* OH-terminated α-cristobalite SiO2(101) with 4.9 single Si-OH groups per nm², band of the antisymmetric deformation of CH3 bonded to O (4 modes per cell) at the reacting site after the step O-Hf(OMe)3* → O-HfH(OMe)2* + H2C=O (earlier: Hf(OMe)4 monomer binds at O-H and loses OMe as MeOH), slab model with a cell area of 1.6 nm²: rev-vdW-DF2 (remark: such values missed their lab check in r2SCAN+rVV10; the product may have lower forms) intensity-weighted ⟨ν̃_harm⟩ 1442 1/cm
* wurtzite AlN [P6_3mc, #186], zirconium–boron defect pair (ZrAl–BAl), charge -1, Cs symmetry, local vibrational mode: the highest of 2, mainly a stretch of N-B: PBEsol at r2SCAN's lattice harmonic wavenumber 1100 1/cm
* Ru(0001) (clean), band of the antisymmetric C-H stretch of CH3 bonded to N (the 2nd highest in wavenumber of 3 such; 7 modes per cell) at the reacting site after the step Ta(NMe2)5 → Ta(NMe2)4* + NMe2*, slab model with a cell area of 1.0 nm²: rev-vdW-DF2 (remark: such values missed their lab check in r2SCAN+rVV10; the product may have lower forms) intensity-weighted ⟨ν̃_harm⟩ 2912 1/cm
* β-Si3N4(0001) with 6.0 NH2/nm² and 6.0 NH/nm², band of the antisymmetric N-H stretch of weakly hydrogen-bonded NH2 bonded to Si (3 modes per cell) at the reacting site before the step N-H* + Mo(NtBu)2(NMe2)2 → N-Mo(NtBu)2(NMe2)* + HNMe2, slab model with a cell area of 1.5 nm²: DFT (PBEsol) (remark: such values missed their lab check in r2SCAN+rVV10) intensity-weighted ⟨ν̃_harm⟩ 3509 1/cm